Calculated properties

| compound | space group | case | method | remark | electron affinity (EA) [eV] |
|---|---|---|---|---|---|
| Ga₂S₃ | - | Co replacing Ga (CoGa) (6-fold site) in a sheet, 1/16 substitution | SG4 | - | 4.86 |
| AsCsK₂O₄ | I4̄2m, No. 121 | (100) facet, film thickness 9.6 Å | r²SCAN | - | 1.84 |
| CdSe₄Sn₃ | R3̄m, No. 166 | (101̄0) facet, film thickness 4.8 Å | GGA-PBEsol | doubtful: the cells may differ in a second way, such as a distortion that only some of them made, so their differences needn't come from the stated change | 4.05 |
| SrWO4 | - | (010) film, about 12 Å thick (on the ordered crystal's own axes), with S for the outermost O | TASK | - | 4.17 |
| Ca4N2BrI | R-3m | (11-20) surface, 9.3 Å film | r2SCAN+rVV10+SOC | - | 2.05 |
| F₆Fr₂LuRb | Fm3̄m, No. 225 | (110) facet, film thickness 13.6 Å | r²SCAN | - | 1.25 |
| SrAl2Ge2O8 | P-3 | (10-11) surface, 11.9 Å film | HSE | - | 3.27 |
| AgGaO₄Zn₂ | I4̄2m, No. 121 | (100) facet, film thickness 7.2 Å | HSE | - | 5.57 |
| AsSe₂ | C2/m, No. 12 | two-dimensional structure, 1 ML | HISS+SOC | - | 3.92 |
| AlBInSb₃ | Imm2, No. 44 | (010) facet, film thickness 4.2 Å | GGA-PBEsol | - | 3.98 |
| monoclinic wolframite-type CuO₄W | - | (010) facet, film thickness 16.6 Å | r²SCAN | not the ground state | 7.29 |
| MgTeMoO6 | - | sheet | HSE | - | 4.47 |
| AlBN2 | Pc | (010) surface, 11.3 Å film | GGA-PBEsol | - | 2.15 |
| CaSn₂Te₃ | Immm, No. 71 | (100) facet, film thickness 11.2 Å | r2SCAN+SOC | - | 3.76 |
| orthorhombic PdS₂ | Pbca, No. 61 | two-dimensional structure, 2 ML | rev-vdW-DF2 | - | 4.68 |
| CsCu2Cl2I | P21/m | (100) surface, 14.1 Å film | GGA-PBEsol | - | 2.37 |